Calculated properties

IrSeI in C2/m | optB86b-vdW | formation energy: -0.14 eV per atom
SrBi2Te4 in R-3m | PBE | formation energy: -0.64 eV per atom
ZnCrO4 in I-4 | r²SCAN+U | formation energy: -1.64 eV per atom
Rb2FeO3 in Cmcm | r2SCAN | formation energy: -1.62 eV per atom